We ran r²SCAN with spin-orbit coupling, ΔSCF scaled to measurement on La6Ga11TaO28 [C2] (ion: Bi3+, site: La4) and found that its Bi³⁺ A-band absorption energy is 4.241 eV.